DFT results

ferroelectric orthorhombic HfO2, Si–Si defect pair (SiHf–SiHf), charge +1, spin 1/2, about C1 symmetry, nucleus: Hf with 7 O at 2.09 to 2.26 Å, 3.71 Å from the atom with the most spin / DD-PBE0 on HSE06 geometries (remark: a lower, rearranged state exists; the electron may be partly the host's own; the isotropic part lacks core polarization) / isotropic ¹⁷⁷Hf hyperfine coupling a: -4.20 MHz / axial ¹⁷⁷Hf hyperfine coupling b (A∥ = a + 2b): 0.23 MHz